Calculations on TiCl4 adsorbed on amorphous HfO2 surface with an OH density of 6.7 nm⁻² (1.19 nm² supercell) with r²SCAN+rVV10 (remark: includes a surface proton's move; one patch of a glass that a learned potential made; the adsorbed molecule has a nearly broken bond) yield a shortest Ti–O distance between the molecule and the surface (Ti in the molecule, O in the surface) of 1.73 Å, a shortest Cl–Hf distance between the molecule and the surface (Cl in the molecule, Hf in the surface) of 2.61 Å, a shortest Cl–H distance between the molecule and the surface (Cl in the molecule, H in the surface) of 2.01 Å, a max. Δd/d0 of the molecule's Ti-Cl bonds on adsorption of 23 % and a Bader net charge of the adsorbate of -0.39 e.